DFT results

Task: estimate the DFT-PBEsol result for YPt₄Ag [F4̄3m].
Answer: D_calc 15.56 g cm⁻³, nearest-neighbor distance averaged over all atoms 2.787 angstrom, a-axis length 7.471 angstrom and mean distance between the yttrium site and the 16 closest atoms 3.133 angstrom

Q: What does DFT-r2SCAN give for TaCu₅ [P6̄2m]?
A: The D_calc is 10.92 g cm⁻³, the nearest-neighbor distance averaged over all atoms is 2.577 angstrom, the a-axis length is 4.489 angstrom, the c is 4.344 angstrom and the shortest Cu–X distance (X any atom) is 2.561 angstrom.

Task: estimate the DFT-PBEsol result for Mn₂FeCoO₄ [I4̄] (remark: not the ground state).
Answer: D_calc 5.146 g cm⁻³, nearest-neighbor distance averaged over all atoms 1.952 angstrom, a-axis length 4.513 angstrom, c 9.148 angstrom and mean distance between the oxygen site and the 4 closest atoms 1.963 angstrom

Q: What does DFT-r2SCAN give for In₄Al₂N₃Sb₃ [P3m1]?
A: The D_calc is 6.037 g cm⁻³, the nearest-neighbor distance averaged over all atoms is 2.305 angstrom, the a-axis length is 3.356 angstrom, the c is 25.96 angstrom and the mean distance between the antimony site and the 4 closest atoms is 3.089 angstrom.

Task: estimate the DFT-r2SCAN result for BaSrCrSnO₆ [F4̄3m] (-3% biaxial strain in the (001) plane).
Answer: D_calc 6.636 g cm⁻³, nearest-neighbor distance averaged over all atoms 2.085 angstrom, shortest bond length from Sn to its first coordination sphere 2.010 angstrom, maximum first-shell bond length around tin 2.077 angstrom and relative change in the (001) interplanar spacing 2.800 %

Q: What does DFT-r2SCAN give for BaSc₂HfO₆ [P4/mmm]?
A: The D_calc is 6.467 g cm⁻³, the nearest-neighbor distance averaged over all atoms is 2.138 angstrom, the a-axis length is 3.975 angstrom, the c is 8.153 angstrom and the mean distance between the scandium site and the 6 closest atoms is 2.027 angstrom.

Task: estimate the DFT-r2SCAN result for MgCu2Ga [I-4m2] (remark: doubtful).
Answer: D_calc 6.579 g cm⁻³

Task: estimate the DFT-r2SCAN result for AgY3As2Te2 [P-4m2].
Answer: D_calc 5.083 g cm⁻³, nearest-neighbor distance averaged over all atoms 2.811 angstrom, a-axis length 5.171 angstrom, c 9.525 angstrom and mean distance between the yttrium site and the 4 closest atoms 2.843 angstrom

Q: What does r2SCAN+D3(BJ) give for CdClI [C2/m]?
A: The D_calc is 4.984 g cm⁻³, the nearest-neighbor distance averaged over all atoms is 2.738 angstrom, the a-axis length is 13.87 angstrom, the unit cell dimension b is 4.114 angstrom, the c is 6.868 angstrom and the β (conventional cell) is 110.9 deg.

Task: estimate the DFT-r2SCAN result for Mg₄IrAuIn₂ [P6̄m2].
Answer: D_calc 7.427 g cm⁻³, nearest-neighbor distance averaged over all atoms 2.718 angstrom, a-axis length 4.643 angstrom, c 8.576 angstrom and mean distance between the gold site and the 11 closest atoms 2.953 angstrom

Q: What does DFT-PBEsol give for Al₄NSb₃ [Amm2] (at 4 GPa)?
A: The D_calc is 4.922 g cm⁻³, the nearest-neighbor distance averaged over all atoms is 2.255 angstrom and the mean distance between the antimony site and the 4 closest atoms is 2.659 angstrom.

Task: estimate the DFT-PBEsol result for NiPd2CuSn2 [Immm].
Answer: D_calc 9.887 g cm⁻³, nearest-neighbor distance averaged over all atoms 2.628 angstrom, a-axis length 3.663 angstrom, unit cell dimension b 4.056 angstrom, c 12.94 angstrom and mean distance between the palladium site and the 9 closest atoms 2.688 angstrom

Q: What does DFT-PBEsol give for indium(III) fluoride [R3̄c] (-0.75% biaxial strain in the (0001) plane)?
A: The D_calc is 4.799 g cm⁻³, the nearest-neighbor distance averaged over all atoms is 2.084 angstrom, the shortest bond length from In to its first coordination sphere is 2.084 angstrom, the maximum first-shell bond length around indium is 2.084 angstrom and the relative change in the (0001) interplanar spacing is 0.485 %.
In the lab, unstrained InF3 (hexagonal, R-3c) shows a density of 4.39 g/cm³ (298 K).

Q: What does DFT-r2SCAN give for HfMn2Sb2 [I4/mmm]?
A: The D_calc is 8.746 g cm⁻³, the nearest-neighbor distance averaged over all atoms is 2.787 angstrom, the a-axis length is 3.809 angstrom, the c is 13.92 angstrom and the mean distance between the antimony site and the 5 closest atoms is 2.793 angstrom.

Task: estimate the DFT-PBEsol result for LiAgSn₂Te₂F₂ [P4̄m2].
Answer: D_calc 6.447 g cm⁻³, nearest-neighbor distance averaged over all atoms 2.662 angstrom, a-axis length 4.178 angstrom, c 9.523 angstrom and mean distance between the tin site and the 4 closest atoms 2.518 angstrom

Q: What does DFT-r2SCAN give for MgAu₂Ga [Fm3̄m]?
A: The D_calc is 11.91 g cm⁻³, the nearest-neighbor distance averaged over all atoms is 2.806 angstrom, the a-axis length is 6.480 angstrom and the mean distance between the gold site and the 8 closest atoms is 2.806 angstrom.